Simulation summary

Crystal	Space group	Method	Remark	Elastic constant C11 [GPa]	Elastic constant C12 [GPa]	Elastic constant C13 [GPa]	Elastic constant C33 [GPa]	Elastic constant C44 [GPa]
MgAgSn	P63/mmc, No. 194	PBEsol	doubtful: the cell is unstable against strain in DFT	38.05	111.3	54.33	71.27	2.36
LiN3	R-3m	WC	doubtful: the cell is unstable against strain in DFT	58.46	15.94	18.95	169.4	-8.74
InB4P5	R3m, No. 160	PET-OMat-S (machine-learned potential)	-	242.7	52.54	11.83	100.8	-35.00
AgNiSn	P4/nmm, No. 129	MACE-MPA-0 (machine-learned potential)	-	100.2	46.44	58.93	146.7	-8.07
Pd2CdCu3	P4/mmm, No. 123	PET-OMat-S (machine-learned potential)	doubtful: the cell is unstable against strain in DFT	117.9	132.5	115.4	153.3	67.79
AlPt2Zn2Ga2	R-3m	PET-MAD-S 1.6 (machine-learned potential)	doubtful: the cell is unstable against strain in DFT	127.0	218.5	69.55	152.7	-67.55
ScNi2Ga2	I4/mmm, No. 139	SevenNet-0 (machine-learned potential)	doubtful: the cell is unstable against strain in DFT	94.05	114.7	106.1	138.1	23.98
Ba3OTe2	P-3m1, No. 164	PBEsol	doubtful: the cell is unstable against strain in DFT	37.97	48.87	28.35	61.87	27.39
CsLiZnO2	I-4m2	PET-OMAD-S (machine-learned potential)	-	142.2	28.05	29.02	83.12	-13.85
GaSbO3	R3m, No. 160	PBEsol	doubtful: the cell is unstable against strain in DFT	215.7	106.2	26.43	159.5	11.52
Rb2LuGaBr6	R-3, No. 148	HSE06	doubtful: the cell is unstable against strain in DFT	23.20	14.70	9.84	16.51	0.35
WZrTa2Ge2	I4mm, No. 107	PET-MAD-S 1.6 (machine-learned potential)	doubtful: the cell is unstable against strain in DFT	137.8	204.0	108.5	346.1	54.56
KNaCdS2	I-4m2, No. 119	PET-OMAD-S (machine-learned potential)	-	57.80	10.24	8.37	38.76	-1.54
TlSnCl3 (thallium trichlorostannate)	R-3, No. 148	LDA	-	27.18	22.86	10.88	18.48	2.07
LaTi2Si4	I4/mmm, No. 139	PET-OMat-S (machine-learned potential)	-	187.8	135.0	52.04	181.2	-51.49
Cd2PbS2Te	P3m1, No. 156	PET-OMat-S (machine-learned potential)	-	47.45	34.52	29.57	60.55	-3.33